First-principles data

an O vacancy near the interface of amorphous Al2O3 on β-Ga2O3(-201), 3.1 Å into the amorphous Al2O3 from interface 1, at a site bonded to 3 Al by HISS (remark: one site in one model; shallow levels aren't counted; a lower structure may be missing) → stable charge across the gap of β-Ga2O3 2 e
interstitial H near the β-Ga2O3(-201)/a-SiO2 interface, 5.2 Å into the β-Ga2O3 from interface 1, bonded to 1 O at charge +1, bonded to 1 Ga at charge -1 by r2SCAN (remark: one site in one model; shallow levels aren't counted; its depth differs with its charge) → stable charge across the gap of β-Ga2O3 1 e